At the r2SCAN level, a defect pair of Ga-site Sc and the Be interstitial (Sc_Ga–Be_i) in hexagonal GaN (charge +2, atom: Be with 3 N at 1.63 to 1.68 Å and 5 Ga at 2.24 to 2.57 Å, part of the defect) shows a Bader charge of Be (ground state) of 1.68 e.
At the r2SCAN level, Si-site Be (BeSi) in TiSi2 in Cmcm (energetically preferred site among the inequivalent ones) shows a Bader charge of Be of 0.95 e, a magnetic moment of Be of 0 μB, a relaxation volume of -3.5 Å³, a shortest Be-Si distance of 2.22 Å and a shortest Be-Ti distance of 2.60 Å.